At the r2SCAN level, Na2Y2Mn3O10 (I4/mmm, tetragonal) shows a largest atomic spin magnetic moment of 2.750 Bohr magnetons.

At the PBE level, HfCrAl (Pm) shows a largest atomic spin magnetic moment of 1.850 Bohr magnetons.